Calculated properties

Al8Mo3 in C2/m, interstitial O complexed with the Mo vacancy, Mo vacancy at Wyckoff 2a, monoclinic cell with β = 101° by RPBE (remark: not checked against measurements) -> formation energy relative to the most stable O site in the extreme Al-rich limit, where a native defect has zero formation energy 0.00 eV, formation energy relative to the most stable O site in the extreme Mo-rich limit, where a native defect has zero formation energy 0.87 eV, defect formation energy relative to the lowest-energy O site, with chemical potentials halfway between their extremes 0.00 eV
Pt2Al3 in P-3m1, off-center substitutional O at the Pt site by RPBE (remark: not checked against measurements; a lower pair with a displaced host atom isn't counted) -> formation energy relative to the most stable O site in the extreme Pt-rich limit, where a native defect has zero formation energy 0.54 eV